Relaxed structures from a DFT study of Be on Ga's site next to interstitial H in InGaAs2 (P-4m2); In and Ga in alternate (001) planes (the real alloy is mostly random)

They can include metastable forms, forms that only their symmetry keeps from distorting, and reference structures, such as a clean host or a free molecule. Many lattices were held, and may come from another functional. Learned potentials proposed many of the starting structures, and made any amorphous part.

A supercell with the defect (32 As, 1 Be, 15 Ga, 1 H and 16 In atoms), relaxed in r2SCAN:
65
Lattice="8.306 -8.306 0 8.306 8.306 0 0 0 11.8449" pbc="T T T"
In 4.17 0.04 0.045
In 8.31 0.006 0.005
In 4.164 4.145 0.044
In 8.306 4.167 0.005
As 7.965 -6.218 1.392
As 4.168 -2.065 1.604
As 8.324 -2.062 1.624
As 12.475 -2.064 1.603
As 8.292 2.085 1.594
As 12.374 2.086 1.581
As 8.327 6.232 1.621
As 4.126 2.094 1.67
H 9.146 -6.177 2.362
Ga 6.235 -2.085 2.973
Ga 10.416 -2.14 2.982
Ga 2.109 -2.037 2.988
Ga 6.232 2.066 2.952
Ga 10.338 2.065 2.972
Ga 14.383 2.068 2.99
Ga 6.238 6.22 2.97
Be 2.542 2.05 3.23
As 10.406 -4.289 4.245
As 6.236 -4.164 4.333
As 6.241 -0.008 4.332
As 10.386 -0.031 4.321
As 14.542 -0.009 4.333
As 2.1 0.103 4.262
As 6.239 4.141 4.329
As 10.386 4.159 4.324
In 8.36 -4.172 5.889
In 12.442 -4.151 5.902
In 4.154 -4.141 5.929
In 0.048 0.039 5.894
In 4.141 0.013 5.908
In 8.318 0.002 5.931
In 12.459 0.007 5.928
In 8.313 4.17 5.93
As 8.316 -6.221 7.525
As 4.141 -2.058 7.509
As 8.31 -2.095 7.503
As 12.447 -2.083 7.506
As 4.163 2.084 7.521
As 8.309 2.084 7.522
As 12.458 2.083 7.522
As 8.306 6.259 7.506
Ga 6.22 -2.075 8.859
Ga 10.382 -2.098 8.879
Ga 2.086 2.066 8.884
Ga 6.235 2.065 8.891
Ga 10.381 2.066 8.885
Ga 14.54 2.066 8.873
Ga 6.217 6.209 8.863
Ga 10.377 6.225 8.878
As 6.204 -4.148 10.218
As 10.379 -0.019 10.239
As 14.519 -0.022 10.226
As 10.376 4.148 10.241
As 10.406 -4.169 10.258
As 2.107 -0.008 10.253
As 6.228 -0.013 10.253
As 6.224 4.143 10.253
In 4.142 -4.126 11.843
In 8.289 -4.048 11.782
In 12.45 0.002 11.839
In 8.308 8.23 11.79

A supercell with the defect (32 As, 1 Be, 15 Ga, 1 H and 16 In atoms), relaxed in HSE06:
65
Lattice="8.306 -8.306 0 8.306 8.306 0 0 0 11.8449" pbc="T T T"
In 4.168 0.041 0.045
In 8.309 0.009 0.004
In 4.16 4.143 0.045
In 8.305 4.166 0.004
As 7.973 -6.218 1.39
As 4.167 -2.066 1.598
As 8.325 -2.061 1.616
As 12.475 -2.065 1.599
As 8.292 2.085 1.591
As 12.379 2.085 1.576
As 8.327 6.231 1.615
As 4.124 2.093 1.67
H 9.157 -6.177 2.358
Ga 6.236 -2.085 2.969
Ga 10.416 -2.142 2.981
Ga 2.11 -2.038 2.987
Ga 6.232 2.066 2.955
Ga 10.342 2.064 2.971
Ga 14.39 2.068 2.99
Ga 6.238 6.22 2.969
Be 2.547 2.049 3.239
As 10.407 -4.289 4.25
As 6.237 -4.163 4.336
As 6.24 -0.009 4.336
As 10.385 -0.032 4.325
As 14.542 -0.008 4.337
As 2.1 0.103 4.267
As 6.24 4.143 4.334
As 10.386 4.159 4.328
In 8.359 -4.172 5.888
In 12.442 -4.15 5.902
In 4.155 -4.139 5.928
In 0.047 0.04 5.895
In 4.14 0.014 5.907
In 8.316 0.001 5.93
In 12.458 0.005 5.927
In 8.314 4.17 5.93
As 8.314 -6.22 7.521
As 4.142 -2.057 7.505
As 8.311 -2.095 7.499
As 12.449 -2.082 7.504
As 4.161 2.085 7.517
As 8.308 2.083 7.517
As 12.458 2.083 7.516
As 8.307 6.259 7.502
Ga 6.221 -2.075 8.859
Ga 10.382 -2.097 8.879
Ga 2.084 2.068 8.884
Ga 6.233 2.066 8.889
Ga 10.38 2.065 8.883
Ga 14.538 2.066 8.874
Ga 6.22 6.209 8.865
Ga 10.378 6.226 8.879
As 6.201 -4.148 10.223
As 10.377 -0.017 10.243
As 14.52 -0.021 10.232
As 10.375 4.148 10.245
As 10.403 -4.168 10.263
As 2.105 -0.006 10.258
As 6.226 -0.011 10.257
As 6.222 4.142 10.259
In 4.139 -4.129 11.842
In 8.285 -4.051 11.783
In 12.449 0 11.839
In 8.308 8.23 11.791

A supercell with the defect (32 As, 1 Be, 15 Ga, 1 H and 16 In atoms), relaxed in PBEsol:
65
Lattice="8.306 -8.306 0 8.306 8.306 0 0 0 11.8449" pbc="T T T"
In 4.172 0.045 0.044
In 8.311 0.01 0.005
In 4.162 4.147 0.044
In 8.306 4.169 0
As 7.974 -6.215 1.393
As 4.166 -2.061 1.603
As 8.324 -2.057 1.625
As 12.474 -2.062 1.603
As 8.289 2.088 1.594
As 12.381 2.088 1.58
As 8.328 6.228 1.622
As 4.116 2.098 1.672
H 9.172 -6.136 2.392
Ga 6.234 -2.087 2.97
Ga 10.415 -2.146 2.984
Ga 2.108 -2.044 2.991
Ga 6.226 2.062 2.952
Ga 10.341 2.059 2.969
Ga 14.391 2.066 2.995
Ga 6.237 6.217 2.968
Be 2.51 2.041 3.208
As 10.405 -4.3 4.241
As 6.239 -4.163 4.336
As 6.239 -0.01 4.333
As 10.385 -0.035 4.321
As 14.542 -0.013 4.336
As 2.088 0.103 4.258
As 6.241 4.139 4.328
As 10.389 4.153 4.324
In 8.364 -4.169 5.889
In 12.443 -4.151 5.897
In 4.156 -4.139 5.93
In 0.044 0.04 5.899
In 4.132 0.019 5.898
In 8.316 0.003 5.931
In 12.457 0.008 5.928
In 8.315 4.172 5.928
As 8.315 -6.217 7.525
As 4.14 -2.052 7.504
As 8.311 -2.094 7.503
As 12.448 -2.082 7.505
As 4.161 2.086 7.518
As 8.308 2.086 7.52
As 12.459 2.084 7.523
As 8.306 6.259 7.507
Ga 6.219 -2.076 8.856
Ga 10.382 -2.101 8.88
Ga 2.085 2.064 8.882
Ga 6.233 2.061 8.888
Ga 10.38 2.062 8.884
Ga 14.54 2.063 8.876
Ga 6.219 6.206 8.865
Ga 10.379 6.221 8.877
As 6.202 -4.148 10.218
As 10.38 -0.021 10.24
As 14.526 -0.022 10.233
As 10.378 4.145 10.241
As 10.406 -4.171 10.259
As 2.111 -0.01 10.252
As 6.229 -0.015 10.253
As 6.222 4.139 10.254
In 4.143 -4.124 11.843
In 8.287 -4.044 11.784
In 12.453 0.004 11.839
In 8.32 8.229 11.796

A supercell with the defect (32 As, 1 Be, 15 Ga, 1 H and 16 In atoms), relaxed in RPBE:
65
Lattice="8.306 -8.306 0 8.306 8.306 0 0 0 11.8449" pbc="T T T"
In 4.143 -4.123 0
In 8.313 0.012 0.004
In 4.174 0.051 0.048
In 4.163 4.145 0.046
In 8.305 4.168 0.001
As 7.994 -6.215 1.401
As 4.166 -2.06 1.603
As 8.327 -2.053 1.63
As 12.475 -2.059 1.601
As 8.282 2.087 1.595
As 12.385 2.09 1.584
As 8.33 6.226 1.627
As 4.092 2.099 1.679
H 9.194 -6.144 2.391
Ga 10.419 -2.152 2.986
Ga 6.234 -2.087 2.97
Ga 2.111 -2.041 2.995
Ga 6.213 2.061 2.951
Ga 10.337 2.056 2.97
Ga 14.399 2.068 3.002
Ga 6.236 6.217 2.969
Be 2.481 2.043 3.193
As 10.401 -4.313 4.23
As 2.082 0.116 4.243
As 6.241 -4.161 4.339
As 6.234 -0.011 4.332
As 10.384 -0.039 4.32
As 14.545 -0.014 4.338
As 6.238 4.137 4.327
As 10.389 4.152 4.323
In 8.369 -4.166 5.888
In 12.435 -4.153 5.892
In 4.156 -4.139 5.931
In 0.049 0.044 5.899
In 4.121 0.022 5.893
In 8.313 0.006 5.93
In 12.457 0.011 5.927
In 8.314 4.175 5.928
As 8.312 -6.214 7.527
As 8.311 -2.092 7.504
As 12.447 -2.083 7.502
As 4.138 -2.05 7.502
As 4.159 2.085 7.517
As 8.307 2.088 7.52
As 12.459 2.084 7.525
As 8.306 6.262 7.508
Ga 6.218 -2.079 8.855
Ga 10.383 -2.101 8.879
Ga 2.083 2.063 8.881
Ga 6.232 2.059 8.888
Ga 10.379 2.061 8.883
Ga 14.539 2.061 8.88
Ga 6.217 6.204 8.864
Ga 10.379 6.219 8.878
As 6.205 -4.151 10.221
As 2.117 -0.011 10.249
As 10.382 -0.022 10.239
As 14.532 -0.025 10.234
As 10.378 4.142 10.241
As 10.41 -4.173 10.255
As 6.229 -0.017 10.252
As 6.222 4.137 10.252
In 8.297 -4.038 11.786
In 12.457 0.009 11.839
In 8.329 8.223 11.798
